First-principles data

When a C atom (in C12H33HfN4; bonded to 2 H, N and C; C-N 1.48 Å, C-C 1.51 Å) of reacted Hf(NEtMe)4 (turned into C12H33HfN4 (with H from the slab, on O)) on amorphous HfO2 with a surface OH density of 6.7 nm⁻² (0.42 nm⁻² coverage) is calculated with r2SCAN ΔSCF on r2SCAN+rVV10 geometries (remark: its lab check passed, but had no case like this; one small patch, and a learned potential made the glass; other products may be lower), the E_B(C 1s) (adsorbate-free surface E_vac = 0, calibrated to one experimental line) is 290.41 eV.
We ran r2SCAN ΔSCF on r2SCAN+rVV10 geometries on a C atom (in C12H21O5Ti; bonded to 3 C and Ti; C-C 1.38 to 1.52 Å, C-Ti 2.65 Å; one of 2 alike) of the adsorbed product of the step O-Ti(C5Me5)(OMe)2* + O3 → O-Ti(OMe)2(C5Me5O3)* (earlier: Ti(C5Me5)(OMe)3 binds at O-H and loses OMe as MeOH) on SiO2(101) (α-cristobalite, single SiOH: 4.9 nm⁻²) (0.61 nm⁻² coverage) (remark: its lab check passed, but had no case like this; the product may have lower forms) and found that its E_B(C 1s) (adsorbate-free surface E_vac = 0, calibrated to one experimental line) is 289.92 eV.
We ran PBEsol ΔSCF on r2SCAN+rVV10 geometries on a C atom (in a molecule with no bond to the surface; bonded to 2 F and 2 C; one of 4 alike) of intact adsorbed octafluorocyclobutane on amorphous Al2O3 with 7.2 OH per nm² (coverage 0.90 per nm²) (remark: its lab check passed, but had no case like this; one small patch, and a learned potential made the glass; the surface is metastable, as it has a lower form; a bond of the surface opens) and found that its E_B(C 1s) (adsorbate-free surface E_vac = 0, calibrated to one experimental line) is 296.02 eV.
We ran r2SCAN ΔSCF on r2SCAN+rVV10 geometries on a C atom (in C12H9Co2O6; bonded to 3 H and C; one of 3 alike) of reacted dicobalt hexacarbonyl tert-butylacetylene (split into C12H9Co2O6 (on N and Si) and H (on N)) on β-Si3N4 (0001) surface without adsorbates (0.67 nm⁻² coverage) (remark: its lab check passed, but had no case like this; the surface is metastable, as it has a lower form; other products may be lower) and found that its E_B(C 1s) (adsorbate-free surface E_vac = 0, calibrated to one experimental line) is 289.86 eV.
When a C atom (bonded to 3 H and C, and to Ru of the surface) of intact adsorbed W(NtBu)2(NMe2)2 on pristine Ru(0001) (0.63 nm⁻² coverage) is calculated with PBEsol ΔSCF on r2SCAN+rVV10 geometries (remark: its lab check passed, but had no case like this; partly dissociated, with a bond stretched by over 18%; at best metastable, as a reacted form is lower), the C 1s core-level binding energy relative to E_F (calibrated against one experimental peak) is 284.32 eV.